DFT results

We ran r2SCAN+D4 on AuBrO [Cmme] and found that its energy of exfoliation is 8.8 meV Å⁻² and its monolayer electron affinity is 6.17 eV.